Simulation summary

Calculations on ScInGaCrO6 in R3 with AM05 yield a largest spin moment on one atom of 2.755 μB.

Calculations on a substitutional iridium impurity at the copper site (Ir_Cu) in copper(I) dicyanamide (CuC2N3) in Cmcm (1-in-6 replacement) with r2SCAN+D3(BJ) (remark: doubtful) yield a largest spin moment on one atom of 0.915 μB.

Calculations on a (1 0 0)-oriented β-RbCrCl3 surface in C2/m (film 12.0 angstroms in thickness) with SOGGA (remark: not the ground state) yield a largest spin moment on one atom of 3.630 μB.

With AK13, we obtain for Mg2Y3CrS8 in R-3m a largest spin moment on one atom of 3.207 μB.

Calculations on FeNbF6 in Fm-3m with r2SCAN+rVV10 yield a largest spin moment on one atom of 3.696 μB.

With r2SCAN+D3(BJ)-ATM, we obtain for a substitutional hydrogen impurity at the oxygen site (H_O) (site 2 of 5) in Li4MoO5 in P-1 (1-in-20 replacement) (remark: doubtful: differences from other cells or methods may come from unequal k-meshes, smearings or other settings) a largest spin moment on one atom of 0.534 μB.

With rVV10, we obtain for TiVCl6 in C2/m a largest spin moment on one atom of 2.086 μB.

Calculations on Ba2CoReO6 in Fm-3m with vdW-DF2 (remark: not the ground state) yield a largest spin moment on one atom of 2.185 μB.

Calculations on HfCrFeAl in F-43m with r²SCAN yield a largest spin moment on one atom of 3.344 μB.

With r²SCAN, we obtain for MnNiCl6 in P-31m a largest spin moment on one atom of 2.945 μB.

With HSE, we obtain for a substitutional cobalt impurity at the titanium site (Co_Ti) in titanium monosulphide (TiS) in P6_3/mmc (1-in-18 replacement) a largest spin moment on one atom of 1.974 μB.

With vdW-DF-cx, we obtain for Ni3AuC in Pm-3m (remark: doubtful: the smearing may have much effect on the result) a largest spin moment on one atom of 0.000 μB.

Calculations on the (110) surface of NpO2 in Fm-3m (5.6 Å film) with r²SCAN yield a largest spin moment on one atom of 3.086 μB.

With HSE, we obtain for the (110) surface of Ba2YOsO6 in Fm-3m (5.9 Å film) (remark: not the ground state) a largest spin moment on one atom of 1.447 μB.

With HSE, we obtain for HfMoSn2Se8 in C2/m a largest spin moment on one atom of 1.660 μB.

With HSE, we obtain for a thin film exposing the (11-20) face of LiCrSe2 (film thickness ~7 Å, {110}-oriented with respect to the parent cubic axes, Na in place of the outermost Li) a largest spin moment on one atom of 3.175 μB.

With r²SCAN, we obtain for CaMn2SnO6 in R3 a largest spin moment on one atom of 4.105 μB.

Calculations on a substitutional bismuth impurity at the magnesium site (Bi_Mg) (site 2 of 2) in magnesium monosulfide (MgS) in Pmmn (1-in-24 replacement) with HSE (remark: doubtful: the result may have an error that comes from the set-up or the analysis) yield a largest spin moment on one atom of 0.314 μB.

Calculations on the (010) surface of LaNiO3 in C2/c (8.2 Å film) with HISS yield a largest spin moment on one atom of 1.092 μB.

Calculations on PbFe2HfO6 in Pmn21 with HSE (remark: not the ground state) yield a largest spin moment on one atom of 4.171 μB.

With vdW-DF-C09, we obtain for a substitutional iridium impurity at the silicon site (Ir_Si) in cubic perovskite strontium metasilicate (1-in-8 replacement) (remark: doubtful: differences from other cells or methods may come from unequal k-meshes, smearings or other settings) a largest spin moment on one atom of 0.466 μB.

Calculations on Ti4RhCo in P4/mmm with PBEsol+SOC (remark: doubtful) yield a largest spin moment on one atom of 0.092 μB.

With HSE, we obtain for the (100) surface of Cs2IrClBr5 in I4mm (11.0 Å film) a largest spin moment on one atom of 0.676 μB.

Calculations on Cs3MnCl5 in I4/mcm with r²SCAN yield a largest spin moment on one atom of 4.386 μB.

With r²SCAN, we obtain for a (1 1 0) slab of gadolinium digermanate (Gd2Ge2O7) in C2/m (film 5.5 angstroms in thickness) a largest spin moment on one atom of 6.750 μB.

With GGA-PBEsol, we obtain for CaMnF5 in C2/c (remark: not the ground state) a largest spin moment on one atom of 3.310 μB.

Calculations on a (0 1 0)-oriented TlNi3O6 surface in C2/m (film 12.7 angstroms in thickness) with r²SCAN yield a largest spin moment on one atom of 0.809 μB.

Calculations on a substitutional silicon impurity at the arsenic site (Si_As) in AsOF in Cc (1-in-12 replacement) with rVV10 (remark: doubtful: differences from other cells or methods may come from unequal k-meshes, smearings or other settings) yield a largest spin moment on one atom of 0.149 μB.

Calculations on K2MoCl4Br2 in C2/m with r²SCAN yield a largest spin moment on one atom of 1.504 μB.

With PBEsol+SOC, we obtain for MoTlOI4 in P1 (remark: not the ground state; doubtful: the moment doesn't fit the electron count, so bands are partly filled on this k-mesh) a largest spin moment on one atom of 0.663 μB and a largest orbital moment on one atom, in size of 0.053 μB.

Calculations on the (010) surface of Li3SbNi2O6 in C2/m (13.4 Å film) with r²SCAN yield a largest spin moment on one atom of 1.665 μB.

Calculations on Mg3MnO4 in I4/mmm with HSE (remark: not the ground state) yield a largest spin moment on one atom of 4.380 μB.